DFT results

| Crystal | Space group | Theory | Formation energy per atom [eV per atom] |
|---|---|---|---|
| rhombohedral Zr6Pb2C3H4 | R-3m | DFT-r2SCAN | -0.78 |